an isolated pair of neutral Na and Ta atoms, lowest electronic state found by scalar-relativistic r²SCAN → highest occupied orbital energy (0.25 Å apart) -4.83 eV, highest occupied orbital energy (0.3 Å apart) -3.82 eV, highest occupied orbital energy (0.35 Å apart) -3.73 eV, highest occupied orbital energy (0.4 Å apart) -3.81 eV, highest occupied orbital energy (0.45 Å apart) -3.88 eV, highest occupied orbital energy (0.5 Å apart) -3.91 eV
V_O near the SiO2/Si(001) interface, 5.9 Å into the amorphous SiO2 from interface 1, total charge 0, reaction: Si-Si + HF → Si-F + H-Si by HSE06 + transition-state theory with a kT/h prefactor (remark: one path at one site in one model; not checked against measurements) → log10 of the zero-point-corrected forward rate per second (at 125 °C) 4.5, log10 of the zero-point-corrected forward rate per second (at 400 °C) 8.1, log10 of the zero-point-corrected reverse rate per second (at 125 °C) -19.9, log10 of the zero-point-corrected reverse rate per second (at 400 °C) -6.3